Calculated properties

[r2SCAN on r2SCAN+rVV10 geometries] bare Si0.5Ge0.5(100), with buckled dimers (p(2×2)), surface Si atom (bonded to Si and 2 Ge, and to In of the adsorbate; 0.4 Å below the adsorbate-free surface's top heavy atom) beside reacted InMe3 (split into CH3In (on Ge and Si), CH3 (on Ge) and CH3 (on Si)), coverage 0.82 per nm² (remark: one random arrangement of the alloy; other products may be lower): Bader charge on Si in the ground state = 0.00 e, Si Bader charge (core-hole state, incl. hole charge) = -0.88 e
[r2SCAN on r2SCAN+rVV10 geometries] clean Ge(100)-p(2×2) surface with asymmetric dimers, Si atom (in Cl3Si; bonded to 3 Cl, and to Ge of the surface) of the adsorbed product of the step SiCl3* → SiCl2* + Cl* (earlier: Si2Cl6 dissociates at its bond to SiCl3; SiCl3 = trichlorosilyl), adsorbate coverage of 0.78 per nm² (remark: the product may have lower forms): Bader charge on Si in the ground state = 2.16 e, Si Bader charge (core-hole state, incl. hole charge) = 1.53 e, Bader electron gain ΔN of the adsorbate in response to core ionization (overestimates the transferred charge) = 0.61